Calculated properties

a free-standing (100) film of 8 cation layers cut from rock salt (Fm-3m) MgO (2×2 cell, with 4 HF taken up on each face per 35 Å² cell) was studied in r²SCAN on r²SCAN+rVV10 geometries (remark: not checked against measurements; sensitive to the arrangement of H), where its absolute vacuum-level difference between the two surfaces equals 0.00 eV.

Within DD-PBE0 on HSE06 geometries, a pair made of nitrogen at the oxygen position and gallium at the tin position in cassiterite (SnO2) (charge -1, spin 1/2, about C2v symmetry, nucleus: Ga with 5 O at 1.98 to 2.04 Å and 1 N at 2.03 Å, part of the defect, 2.03 Å from the atom with the most spin) (remark: the sign means little, as η is near 1) is found to have a ⁶⁹Ga quadrupolar coupling constant CQ of 17.2 MHz.

Within binary-encounter-Bethe (BEB) theory on G0W0 levels//ωB97X-D3(BJ), gaseous SiI3 (name: triiodosilyl radical) (remark: not checked against measurements) is found to have an electron-impact total ionization cross section (TICS) at 10 eV of 0.335 Å², an electron-impact total ionization cross section (TICS) at 12 eV of 2.49 Å², an electron-impact total ionization cross section (TICS) at 15 eV of 6.58 Å², an electron-impact total ionization cross section (TICS) at 20 eV of 11.8 Å², an electron-impact total ionization cross section (TICS) at 30 eV of 17.5 Å² and an electron-impact total ionization cross section (TICS) at 50 eV of 20.3 Å².

The reaction Si-H + H2 → Si-H + H2 of one molecule with one Si-H bond in non-crystalline SiCN hydrogenated to 21 at.% H (cell formula Si46N32C26H28) (at one 1.46 Å bond picked for a low product, with the attacked Si bonded to 1 H, 2 N and 1 C, and the leaving H to 1 Si, in the product) was studied in r²SCAN+rVV10 (remark: the glass is a bond-switching model), where its Bader charge on the attacked Si atom equals 2.92 e and its net atomic charge of the molecule's attacking H from Bader analysis equals -0.67 e.